At the r²SCAN+rVV10 level, the reaction O-HfI3* + H2S → O-HfI2(SH)* + HI (co-reactant's ligand exchange; following O-H* + HfI4 → O-HfI3* + HI; the grafted Hf is bonded to one O and one OH of the surface) on hydroxylated α-cristobalite SiO$_2$(101) with 4.9 single silanols per nm² (surface supercell of 1.63 nm²) shows a d(H–I) at the TS (bond formed) of 2.08 Å, a d(Hf–S) at the TS (bond formed) of 2.62 Å, a R(S-H) in the transition-state geometry, bond broken of 1.50 Å, a R(Hf-I) in the transition-state geometry, bond broken of 4.19 Å and a lower bound on the TS imaginary frequency of 32 cm-1.
According to r²SCAN+rVV10, the reaction Si-H* + TiI4 → Si-TiI3* + HI on Si(100)-2×1:H, with a single H on every dimer atom (supercell area of 1.18 nm²) has a d$_{TS}$(H–I) of the bond formed in the reaction of 1.70 Å, a d$_{TS}$(Ti–Si) of the bond formed in the reaction of 2.63 Å, a Si–H separation at the saddle point for the bond that breaks of 2.30 Å and a lower limit of the transition-state imaginary frequency of 51 cm-1.